Q: What does r²SCAN+rVV10 on r²SCAN geometries give for brittle cleavage on a (101̄0) plane containing an interstitial lithium layer in GaN (gallium mononitride) (P6₃mc, hexagonal) (wurtzite, 1.51 Li atoms/nm² (1 per 4 primitive surface cells), charge-neutral supercell, cleaved across an interlayer spacing of 1.84 Å, both faces terminated by Ga and N) (remark: not checked against measurements)?
A: The change in rigid work of separation per Li atom relative to the pure crystal is -2.48 eV, the σ_max of the rigid traction–separation curve (estimated at the r²SCAN peak position) is 34.7 GPa and the relative change in cohesive strength vs. the pure crystal (estimated at the r2SCAN peak-stress separation) is -9.9 %.